r²SCAN gives Ti5Al2C4 in R-3m a net magnetization of 0.00 μB per atom.